First-principles data

Crystal	Space group	Functional	Mean electron mass [m_e]
CdHgZn2Se4	I-4	DFT-PBEsol	0.04
KGaS3	Cmc21	DFT-PBEsol	0.35